Crystal & Symmetry & System & Theory & Remark & Result \\
\hline
beta-Ga2O3 & C2/m & Ca on Ga's site next to interstitial Li, charge +1, spin 1/2, on the Ga site with 6 O at a mean 2.00 Å, about C1 symmetry, nucleus: Ca with 6 O at 2.14 to 2.31 Å, part of the defect, 2.31 Å from the atom with the most spin & r2SCAN on HSE06 geometries & - & quadrupole coupling eQVzz/h of ⁴³Ca -3.76 MHz; net spin on the atom (in its Voronoi cell) -0.003 electrons \\
wurtzite GaN & - & lithium–calcium complex (Liᵢ–Ca_Ga), charge +1, spin 1/2, about Cs symmetry, nucleus: Ca with 5 N at 2.17 to 2.88 Å and 1 Li at 2.47 Å, part of the defect, 2.17 Å from the atom with the most spin & r2SCAN on HSE06 geometries & - & quadrupole coupling eQVzz/h of ⁴³Ca 0.92 MHz; net spin on the atom (in its Voronoi cell) 0.042 electrons \\
baddeleyite-type HfO₂ & - & tungsten–calcium complex (W_Hf–Ca_Hf), charge +1, spin 1/2, about C1 symmetry, nucleus: Ca with 7 O at 2.22 to 2.43 Å, part of the defect, 2.27 Å from the atom with the most spin & PBEsol on HSE06 geometries & this charge is never the stable one & quadrupole coupling eQVzz/h of ⁴³Ca -1.60 MHz; net spin on the atom (in its Voronoi cell) 0.000 electrons \\
wurtzite AlN & P63mc & Ca on Al's site next to Li on Al's site, charge -2, spin 1/2, about Cs symmetry, nucleus: Ca with 5 N at 2.16 to 2.78 Å, part of the defect, 2.16 Å from the atom with the most spin & DD-PBE0 on HSE06 geometries & - & quadrupole coupling eQVzz/h of ⁴³Ca 2.02 MHz; net spin on the atom (in its Voronoi cell) 0.043 electrons \\
corundum (Al₂O₃) & - & germanium–calcium complex (Ge_Al–Ca_Al), charge +2, spin 1, about C1 symmetry, nucleus: Ca with 6 O at 2.07 to 2.35 Å, part of the defect, 4.13 Å from the atom with the most spin & DD-PBE0 on HSE06 geometries & - & quadrupole coupling eQVzz/h of ⁴³Ca 4.36 MHz; net spin on the atom (in its Voronoi cell) 0.028 electrons \\
cubic Y2O3 & Ia-3 & Ca on Y's site next to Ca on Y's site, charge -1, spin 1/2, on the Y site with 6 O at a mean 2.28 Å and the Y site with 6 O at a mean 2.28 Å, about C1 symmetry, nucleus: Ca with 6 O at 2.30 to 2.49 Å, part of the defect, 2.49 Å from the atom with the most spin & HSE06 & this charge is never the stable one & quadrupole coupling eQVzz/h of ⁴³Ca -4.08 MHz; field-gradient asymmetry η 0.44; net spin on the atom (in its Voronoi cell) -0.003 electrons; net s spin on the atom (in its PAW sphere) -0.001 electrons; net d spin on the atom (in its PAW sphere) -0.002 electrons \\